DFT results

r2SCAN+rVV10 gives polar orthorhombic (Pca21) HfO2 with Zr on 50% of the cation sites, with the dopants filling adjacent cation planes in turn, normal to the polar phase's a axis (stress-free, Hf16Zr16O64 cell, single domain, axis 1 the long one and 3 along the polarization as counted from fluorite) a frozen-ion piezoelectric constant e33 of 0.64 C m⁻², an internal-relaxation part of the piezoelectric stress coefficient e33 of -2.18 C m⁻² and a clamped-ion elastic stiffness constant c33 of 438 GPa.
optB88-vdW on rev-vdW-DF2 geometries gives an ordered monolayer of the carboxylic acid C7H6O2 (R-COOH → RCOO* + H*, R = phenyl, H* on a surface anion) on bare monoclinic ZrO2(-111) (2.25 molecules per nm², 1 per cell) (remark: this kind of calculation missed its lab check; such changes were mostly too negative) a work function shift ΔΦ on coating (vacuum-level step, excluding band bending) of -0.93 eV.